Calculated properties

Compound	Space group	Case	Functional	Remark	Result
Nb2Mo3	P4/mmm	(110) surface, 4.5 Å film	hybrid DFT (HSE06)	doubtful: it includes the strain energy of another functional's geometry	surface energy 2.98 J/m2
Al3 C3 Ga1	Pm	-	hybrid DFT (HSE06)	-	onset of strong absorption (10 per μm) 4.080 eV; reflectance at 589 nm 22.83 %; refractive index at 589 nm 2.830; extinction coefficient at 589 nm 0.000; refractive index at 193 nm 2.764; extinction coefficient at 193 nm 2.316